Ca2Al2O5 (Ima2), Ge substituting for Al (4-fold site), 1 in 8 by r2SCAN0 (remark: doubtful) → calculated widest band gap in the vicinity of the Fermi level 2.936 eV